First-principles data

crystal  system  method  remark  result
first intermediate in the aqueous cleavage of the Ge-Ge bond of Ge(GeH3)2F-GeH3 (a cluster model of germanium) by OH⁻  3 further explicit waters, etchant at 1 mol/L, associative path; at this point: adduct  B3LYP-D4/C-PCM  -  germanium–germanium separation along the bond to the leaving group 2.437 Å; germanium–oxygen distance in the new bond 1.968 Å; angle between the newly formed bond and the leaving-group bond 99 °
reaction Ru(CH2CHCHCH2)(PhEt)* → Ru(CH2CHCHCH2)* + PhEt* on Ru(10-15) precovered with 11.8 H per nm²  1.69 nm² cell, PhEt: ethylbenzene  r2SCAN+rVV10//rev-vdW-DF2  the same calculation in rev-vdW-DF2 missed its lab check on clean surfaces' barriers; the clean surface's value is doubtful  TS energy shift, covered minus clean surface, gas-referenced 1.64 eV
bare tetragonal SrTiO3(001), TiO2-ended  ordered monolayer of the thiol C10H5F17S (R-SH → RS* + H*, R = 1H,1H,2H,2H-perfluorodecyl, H* on a surface anion), 2.2 molecules per nm², 2 per cell  r2SCAN+rVV10 on rev-vdW-DF2 geometries  this kind of calculation missed its lab check; such changes were mostly too negative  ΔΦ (vacuum level shift, no band bending) 0.73 eV
amorphous Ga$_{2}$O$_{3}$  H atom (neighbours Ga at 1.59 Å (which has 3 O); nearest O at 2.56 and 2.58 Å) at an O vacancy holding two H (charge 0; as two H on metals; the missing O was bonded to 3 Ga; nearest metals Ga at 1.9 Å, Ga at 2.2 Å, Ga at 2.6 Å, Ga at 2.7 Å and Ga at 2.9 Å)  LAK on r2SCAN geometries  such values missed their lab check, which had only other elements; a learned potential made the glass  C_Q (e²qQ/h) of ²H 0.072 MHz; electric-field-gradient (EFG) asymmetry η 0.06